According to v2-sregTM, the (110) surface of AgLa₂Sr (P4mm) (d_slab = 8.0 Å) has a density of states within about 0.2 eV of the Fermi level of 1.257 states/eV per atom.

At the r²SCAN level, the (100) surface of Zr3Cr2N5 (C2/m) (17.5 Å film) shows a density of states within about 0.2 eV of the Fermi level of 0.224 states/eV per atom, a spin polarisation near the Fermi level of -19.51 % and a largest spin moment on one atom of 3.121 μB.

At the GGA-PBEsol level, the (11-20) surface of HfPd4Al3 (R-3m) (4.4 Å film) shows a density of states within about 0.2 eV of the Fermi level of 0.596 states/eV per atom.

According to HSE, the (101) surface of Al₄CoGd₂Ge₂ (I4/mmm) (d_slab = 8.0 Å) has a density of states within about 0.2 eV of the Fermi level of 0.218 states/eV per atom, a spin polarisation near the Fermi level of 23.46 % and a largest spin moment on one atom of 7.199 μB.

According to r²SCAN, the (110) surface of CrGeO₄ (I4₁md) (d_slab = 8.8 Å) has a density of states within about 0.2 eV of the Fermi level of 0.282 states/eV per atom, a spin polarisation near the Fermi level of 100 % and a largest spin moment on one atom of 2.135 μB.

According to r²SCAN, the (11-20) surface of MoGeO2 (R-3m) (4.2 Å film) (remark: doubtful) has a density of states within about 0.2 eV of the Fermi level of 0.372 states/eV per atom.

According to r²SCAN+SOC, Pt4Au (I4/m) has a density of states within about 0.2 eV of the Fermi level of 1.188 states/eV per atom.

According to r²SCAN, the (100) surface of CoLaSb₂ (P4/nmm) (d_slab = 8.7 Å) has a density of states within about 0.2 eV of the Fermi level of 0.394 states/eV per atom, a spin polarisation near the Fermi level of 2.25 % and a largest spin moment on one atom of 1.289 μB.